Q: What does DFT (r2SCAN) give for cesium iodate in #31 (remark: signs depend on the cell's orientation)?
A: The electronic contribution to the Pockels coefficient r33 is -2.31 pm/V, the electronic contribution to the Pockels coefficient r51 is -2.09 pm/V, the electronic contribution to the Pockels coefficient r13 is -1.92 pm/V, the electronic contribution to the Pockels coefficient r42 is -0.02 pm/V and the electronic contribution to the Pockels coefficient r23 is -0.01 pm/V.

Q: What does DFT (r2SCAN) give for SrTaAsO6 in #149?
A: The average on-site IFC (Sr) is 97 N/m, the average on-site IFC (Ta) is 532 N/m, the average on-site IFC (As) is 536 N/m and the average on-site IFC (O) is 244 N/m.

Q: What does DFT (r2SCAN) give for La2MnAgAs2O2 in #115 (T/K = 300)?
A: The percentage ratio of third-order to harmonic forces under classical thermal sampling is 18, the percentage contribution of four-phonon processes to the scattering of heat-carrying phonons is 9 and the tunnelling contribution as a percentage of thermal conductivity is 3.

Q: What does HSE06 + spin-orbit coupling give for hole transport in potassium rhodanide in #57?
A: The S at carrier concentration 1e+18 cm⁻³ and T = 900 K is 751 μV K⁻¹, the S at carrier concentration 1e+19 cm⁻³ and T = 900 K is 553 μV K⁻¹, the S at carrier concentration 1e+20 cm⁻³ and T = 900 K is 355 μV K⁻¹ and the S at carrier concentration 1e+21 cm⁻³ and T = 900 K is 163 μV K⁻¹.